Task: estimate the r²SCAN result for fluorine at the [11̄0] tilt Σ3 (112) symmetric coincidence-site-lattice grain boundary in BCC W (substituting on the most open W site, one solute atom per 0.74 nm²) (remark: this method missed its lab check).
Answer: segregation energy from a substitutional site in bulk W (negative if bound) -0.22 eV

Task: estimate the RPBE result for F at the W/TiN coincidence phase boundary, (110) plane of W against the N-terminated (111) plane of TiN (one solute atom per 0.99 nm², matched at 14:13 surface cells, rotated by 0.8°, TiN strained by 0.8% and -2.2%) (remark: not checked against measurements; an idealized interface, with no sites tried inside the TiN).
Answer: segregation energy from a substitutional site in bulk W (negative if bound) (most stable site) -3.54 eV